Simulation summary

## rhombohedral MgScGaO₄ in R3m, +4.5% strain applied along the [0001] axis
r2SCAN0 results
calculated bandgap: 5.59 eV

## Y3Au4 in R-3, on the lattice of Y3Pd4
DFT (PBEsol) results
calculated bandgap: 0.00 eV